{"formula": "Mo (molybdenum)", "sg": "#229", "case": "free-standing 1.78 nm thick (110) film, 8 atomic layers, with 7.1 N atoms/nm² adsorbed in an ordered layer on the top face, 300 K, current along [001]", "xc": "r²SCAN", "remark": "not checked against measurements", "ballistic conductance per width G/W at -0.2 eV relative to the Fermi level [G₀/nm]": 21.1, "ballistic conductance per width G/W at -0.1 eV relative to the Fermi level [G₀/nm]": 20.6, "ballistic conductance per width G/W at +0.1 eV relative to the Fermi level [G₀/nm]": 19.4, "ballistic conductance per width G/W at +0.2 eV relative to the Fermi level [G₀/nm]": 20.5}
{"formula": "zinc-blende silicon carbide", "case": "carbon-site germanium", "xc": "HSE", "nearest-neighbour Ge–Si distance, charge state +2 [Å]": 2.20, "off-centre displacement of the Ge atom at charge +2 [Å]": 0.04, "nearest-neighbour Ge–Si distance, charge state +1 [Å]": 2.18, "off-centre displacement of the Ge atom at charge +1 [Å]": 0.05}
{"formula": "dissociative electron ionisation of an isolated MgCl(OH) molecule into MgCl⁺, neutral OH and 2 outgoing electrons", "xc": "ωB97M-V//ωB97X-D3(BJ)", "remark": "not checked against measurements", "thermochemical reaction threshold ΔE(0 K) [eV]": 12.28}
{"formula": "single interstitial In atom in a-Si2N2O", "case": "mean over cells' lowest sites", "xc": "r²SCAN", "remark": "not checked against measurements; a learned potential made the glass; the guest binds to a flaw of the glass in some cells; inside a band", "trap level Et − Ev (3+/2+) [eV]": -0.42, "trap level Et − Ev (2+/1+) [eV]": -0.03}